r²SCAN run on Sc5Si4 [#12] finished: computed electronic band gap = 0.0 eV
HSE06 run on TaMoN [#129] finished: computed electronic band gap = 0.0 eV
r²SCAN run on BaIrGa2 [#166] finished: computed electronic band gap = 0.0 eV
PBEsol run on LiScRhPt [F-43m] finished: computed electronic band gap = 0.0 eV
PBEsol run on Li3ScAs2 [P-3m1] finished: computed electronic band gap = 0.0 eV
r2SCAN+D4 run on CsRb3P2Br10 [#25], on the lattice of CsRb3P2Cl10 finished: computed electronic band gap = 2.3 eV
HSE06 run on TaTiNbW4Cr [#8] finished: computed electronic band gap = 0.0 eV
PBEsol run on InMn2Rh3 [#123], +1.6% uniaxial strain along [001] finished: computed electronic band gap = 0.0 eV